Computed values

[r²SCAN] wolframite InTaO4 (space group P2/c), (001) surface, 10.3 Å film: surface energy = 1.53 J/m²
[GGA-PBE] δ-titanium nitride, (110) facet, 4.5 Å slab (remark: doubtful: it includes the strain energy of another functional's geometry): surface energy = 2.79 J/m²
[SCC-DFTB (tight binding)] fcc silver, (111) facet, 11.7 Å slab: surface energy = 1.08 J/m² [experiment: Ag (Fm-3m): mean surface energy 1.14 J/m²]
[GGA-PBE] Ba2BiTaO6 (space group C2/m), (010) surface, 12.2 Å film: surface energy = 0.57 J/m²
[RPBE] B2 FeRh (space group Pm-3m), (110) surface, 6.3 Å film (remark: doubtful: it includes the strain energy of another functional's geometry): surface energy = 1.81 J/m²
[GGA-PBEsol] orthorhombic Ni2GeSi (space group Pmn21), (100) facet, 6.7 Å slab: surface energy = 1.91 J/m²
[r²SCAN] TiW (space group Cmmm), (100) surface, 7.8 Å film (remark: doubtful: it includes the strain energy of another functional's geometry): surface energy = 2.77 J/m²
[GGA-PBEsol] rhombohedral Pb4SnSe5 (space group R-3m), (11-20) facet, 4.3 Å slab: surface energy = 0.27 J/m²
[PET-OMat-S (machine-learned potential)] tetragonal BaNi2As2 (space group I4/mmm), (100) facet, 4.1 Å slab: surface energy = 0.54 J/m²
[GGA-PBEsol] orthorhombic KNaTe (space group Pnma), (001) facet, 9.2 Å slab: surface energy = 0.30 J/m²
[optB88-vdW] CaCuP (space group P63/mmc), (11-20) surface, 6.0 Å film (remark: doubtful: it includes the strain energy of another functional's geometry): surface energy = 1.41 J/m²
[GGA-PBEsol] Cu3Au-type Sc3In, (111) facet, 7.7 Å slab: surface energy = 1.29 J/m²